DFT results

Ge3 In8 (space group C2/m), biaxial ε_∥ = +3.6%, (001) plane
functional: DFT (PBEsol)
longest In bond length in the first coordination shell: 3.637 Å

IrB2 (iridium diboride) (space group Pmmn)
functional: PET-OMat-S (machine-learned potential)
V/N: 10 Å³/atom

C12 Cl8 N4 O2 (space group C2/m)
functional: SevenNet-l3i5+D3(BJ) (machine-learned potential)
formation energy per atom: 0.0 eV per atom

BaMgF4 (barium magnesium fluoride) (space group Cmcm), +2% uniaxial strain parallel to [010]
functional: DFT (PBEsol)
total energy per atom referenced to zero strain: 0.773 meV/atom
uniaxial stress σ (positive in tension): 1.188 GPa

Ca6 Cd2 N1 (space group Fm-3m), biaxial ε_∥ = +1%, (111) plane
functional: DFT (r2SCAN)
mean density of states in a window of roughly ±0.2 eV centred on E_F: 0.713 states/eV per atom
total energy per atom referenced to zero strain: 1.259 meV/atom
average in-plane stress (σ_xx + σ_yy)/2 (tensile > 0): 0.696 GPa

Fe7 Ni3 (space group C2/m), -1% uniaxial strain parallel to [001]
functional: hybrid DFT (HSE06)
net magnetization: 2.2 μ_B/atom
expt.: unstrained Fe0.7Ni0.3 (alloy): saturation moment per atom = 2.272 μB (2 K, mean moment, mainly bcc with minor fcc before annealing)

Al2 Ga1 Hf3 Ir2 Pd1 (space group Amm2)
functional: DFT (r2SCAN)
volumetric mass density: 12.55 g/cc
average nearest-neighbour interatomic distance: 2.650 Å
a-axis lattice constant: 3.337 Å
b: 12.51 Å
c lattice constant: 7.293 Å
⟨d⟩ from the Hf site to its 13 NNs: 2.983 Å

Sr3Sc2Cu2O5Se2 (space group I4/mmm)
functional: SevenNet-l3i5 (machine-learned potential)
remark: without LO-TO splitting
ω_max(Γ): 711 cm^-1